Simulation summary

GaAu$_3$Ag$_2$ in C2/c, No. 15 / DFT (r2SCAN) / ΔE$_f$: -0.1 eV atom⁻¹
Sn$_4$Ag$_3$CuSr$_2$ in P$\bar{4}$m2, No. 115 / DFT (r2SCAN) / calculated E$_g$ (with SOC): 0.00 eV
PuCr$_2$CuO$_8$ in Cmmm, No. 65 / r²SCAN+U / copper 3d density of states at the Fermi energy per eV per copper atom: 0.80 / chromium 3d density of states at the Fermi energy per eV per chromium atom: 0.57 / plutonium 6d density of states at the Fermi energy per eV per plutonium atom: 0.034 / plutonium 5f density of states at the Fermi energy per eV per plutonium atom: 0.41 / oxygen 2p density of states at the Fermi energy per eV per oxygen atom: 0.22
BiNa$_2$Rb in Pmmn, No. 59 / r²SCAN+rVV10 / hole mass along the a-axis: 0.29 m₀ / hole effective mass along b: 2.1 m₀ / hole effective mass along the c axis: 8.2 m₀